Calculated properties

Substitutional bismuth on the germanium site (BiGe) (site 1 of 5) in monoclinic ordered Ge2.5Si0.5N4 (space group Pm) (1 in 10) was studied in GGA-PBEsol, where its a equals 7.998 Å, its b-axis length equals 3.108 Å, its lattice parameter c equals 8.211 Å, its doped-site bond distance d_avg, averaged over the 4 nearest neighbours equals 2.133 Å and its volumetric strain based on volume per atom equals 4.279 %.